Calculated properties

| formula | system | theory | remark | result |
|---|---|---|---|---|
| surface reaction HCOOH_ads → HCOO_ads + H_ads on Ru(0001) with 5.9 × 10¹⁴ cm⁻² of preadsorbed CH3 | 1.02 nm² of surface per periodic cell | harmonic transition-state theory on RPBE//rev-vdW-DF2 | any barrier to entering the layer is left out | log10 of the reaction probability per collision from the gas (300 °C, if the layer doesn't block it) -5.0 |
| reaction Rh(EtCp)(chd)* → Rh(cyclo[C(CHCH3)CHCHCHCH])(chd)* + H* on Rh(111) precovered with 7.6 O per nm² | 1.57 nm² cell, chd: 1,3-cyclohexadiene | harmonic transition-state theory on RPBE//rev-vdW-DF2 | the layer has a lower arrangement that the search missed; the barrier may be too high, as the path starts above the reactants' lowest state; counts from the reactant's rearranged layer; the top may be too high, as its layer is in a higher form than the reactant's; the search may have missed a lower arrangement of the layer; any barrier to entering the layer is left out; may be too fast, as any rise to the separated fragments isn't counted | log10 of the reaction probability per collision from the gas (300 °C, if the layer doesn't block it) -22.7 |
| the reaction MoO2(acac)2* → MoO(acac)2* + O* on Mo(110) precovered with 24.0 B per nm² | 1.75 nm² cell, acac: acetylacetonate | harmonic transition-state theory on r2SCAN+rVV10//rev-vdW-DF2 | the same calculation in rev-vdW-DF2 missed its lab check on clean surfaces' barriers; the barrier may be too high, as the path starts above the reactants' lowest state; the search may have missed a lower arrangement of the layer; may be too fast, as any rise to the separated fragments isn't counted | log10 of the reaction probability per collision from the gas (300 °C) 0.0 |